{"compound": "BaCd4Ge2", "space_group": "Cmmm, #65", "method": "Meep, on r2SCAN", "wire-grid extinction ratio at 193 nm [dB]": 2.8, "wire-grid transmittance at 193 nm [%]": 23}